unsaturated bond on a Si atom bonded to three other Si atoms, close to the interface of HfO₂ on Si(001), 0.7 Å into the Si from interface 2, the lower (001) face of Si against HfO2, total charge -1, reaction: Si-H + H in a bond of the channel → bare Si + H2; DFT-r2SCAN (remark: one path at one site in one model; only one step of a longer route, starting from an intermediate; the same calculation in HSE06 missed its lab check); energy of the initial state relative to the neutral dangling bond alone, H2 in the gas and an electron at the conduction edge of Si -0.74 eV; energy of the transition state relative to the neutral dangling bond alone, H2 in the gas and an electron at the conduction edge of Si 0.19 eV